DFT results

Q: What does revPBE give for the (100) surface of TaVO5 in Pmn21 (9.4 Å film)?
A: The electron affinity is 4.63 eV.

Task: estimate the r²SCAN+rVV10 result for a (101) slab of thallium indium diselenide in I4/mcm (7.6 Å thin film).
Answer: electron affinity 3.55 eV

Task: estimate the HSE06@PBE result for a (0001) slab of yttria in R-3c (5.1 Å thin film).
Answer: electron affinity 1.09 eV
Experimentally, Y2O3 (Ia-3) has an electron affinity of 1.84 eV.

Q: What does r²SCAN+D4 give for a (100) slab of KAgTe in P4/nmm (11.8 Å thin film)?
A: The electron affinity is 2.40 eV.

Task: estimate the HSE06@PBE result for a (100) slab of SnSi3 in Pmn21 (H-terminated 6.0 Å slab).
Answer: electron affinity 3.10 eV

Task: estimate the HSE06@PBE result for a (10-10) slab of wurtzite aluminum nitride in P63mc (5.4 Å thin film).
Answer: electron affinity 2.82 eV
In experiments on AlN (P63mc), the electron affinity is 1.9 eV.

Task: estimate the HSE06 result for a sheet of GeBi2S2Te2 in R3m (1 layer) (remark: doubtful: the step to a band edge, which was taken from another method's bands, may not hold here).
Answer: electron affinity 5.13 eV

Task: estimate the LDA result for a two-dimensional crystal of germanium(IV) sulfide in P42/nmc (layer count 4).
Answer: electron affinity 4.28 eV

Task: estimate the revPBE+D3(BJ) result for a two-dimensional crystal of indium monosulfide in R3m (layer count 4) (remark: doubtful).
Answer: electron affinity 4.68 eV

Task: estimate the optB88-vdW result for the (0001) surface of ilmenite-type LiNbO3 in R-3 (18.9 Å film).
Answer: electron affinity 3.14 eV
In experiments on LiNbO3 (R3c), the electron affinity is 1.5 eV.

Q: What does vdW-DF-cx give for a (11-20) slab of AlBNSb in P3m1 (6.8 Å thin film)?
A: The electron affinity is 4.15 eV.

Q: What does HSE06@PBE give for a (0001) slab of InGaO3 in R-3 (4.7 Å thin film)?
A: The electron affinity is 3.67 eV.

Task: estimate the HSE03 result for a (010) slab of In3Al2PAs4 in Cm (8.4 Å thin film).
Answer: electron affinity 3.73 eV

Q: What does PBE+D3 give for a (11-20) slab of MgZnO2 in P3m1 (8.2 Å thin film)?
A: The electron affinity is 3.55 eV.

Q: What does PBE give for the (001) surface of ZrOS in P213 (11.5 Å film)?
A: The electron affinity is 2.90 eV.

Q: What does r2SCAN give for a (11-20) slab of InAlPSb in R3m (10.8 Å thin film)?
A: The electron affinity is 4.13 eV.

Task: estimate the LDA result for a sheet of ZrSSe in P-3m1 (4 layers).
Answer: electron affinity 5.59 eV

Task: estimate the PBEsol result for a (100) slab of Cu3In2AlO6 in C2/m (10.1 Å thin film).
Answer: electron affinity 4.62 eV

Q: What does PBE give for the (100) surface of Ge5Si in Imm2 (8.0 Å film, hydrogen-capped)?
A: The electron affinity is 3.34 eV.

Task: estimate the LDA result for a (100) slab of Ga2AlP3 in Imm2 (5.8 Å thin film).
Answer: electron affinity 5.34 eV

Task: estimate the HSE06 result for a sheet of BN.
Answer: electron affinity 0.95 eV

Task: estimate the LDA result for a two-dimensional crystal of magnesium aluminum hydride in P-3m1 (layer count 3).
Answer: electron affinity 3.54 eV

Q: What does PBEsol give for the (100) surface of Si5C3Ge2 in C2 (7.6 Å film)?
A: The electron affinity is 4.34 eV.

Task: estimate the HSE03 result for a two-dimensional crystal of β-hafnium nitride iodide (layer count 2).
Answer: electron affinity 3.83 eV